DFT results

Task: estimate the r2SCAN+D3 result for CdI2-type Se2Sn.
Answer: formation enthalpy -0.44 eV/atom
Experiment gives Se2Sn (P-3m1) a formation enthalpy of -124.7 kJ/mol, or -0.4308 eV/atom (298 K).

Task: estimate the G0W0 from r2SCAN result for c-N4Zr3 in I-43d, No. 220 (on the r2SCAN structure).
Answer: computed Eg^dir 1.47 eV
In experiments on it, the band gap is 1.6 eV (cubic Th3P4 type, direct; spectroscopy combined with theory, soft X-ray spectroscopy).